{"formula": "cubic UPt2In", "sg": "Fm-3m", "xc": "GGA-PBEsol", "remark": "not the ground state", "Debye temperature from elastic wave velocities [K]": 155.4}
{"formula": "AlAsSiS", "sg": "P3m1", "xc": "rev-vdW-DF2", "mean atomic volume [Å^3/atom]": 22.6}
{"formula": "trigonal bismuth telluride", "sg": "P-3m1", "case": "-2% biaxial strain in the (0001) plane", "xc": "PBE0", "calculated direct band gap [eV]": 1.808, "observed": "unstrained Bi2Te3 (R-3m): smallest direct gap = 0.18 eV"}
{"formula": "Lu4CO3", "sg": "Cmmm", "case": "-4.5% biaxial strain in the (001) plane", "xc": "GGA-PBEsol", "D(E) averaged from about 0.2 eV below to about 0.2 eV above E_F [states/eV per atom]": 0.232, "E(ε) − E(0) [meV per atom]": 65.12, "direction-averaged in-plane stress σ_ip (positive for tension) [GPa]": -18.83}